formula, system, theory, remark, kinetic energy of the projectile (at 175.2 fs) [eV]
"Si(100)-(2×1), with one H on each dimer atom", "one impact of a neutral 50 eV Ar atom, incident at 55° from the normal, on a line that passes 1.74 Å from H 1.4 Å above the top and 0.54 Å from H 1.4 Å above the top, slab at 0 K, depths below the host's highest atom, negative above it", r²SCAN molecular dynamics, "one trajectory, not a mean", 18.27